We ran DFT-HSE06 on cubic LaRuZn₄ (F4̄3m, no. 216) and found that its computed band gap is 0.00 eV.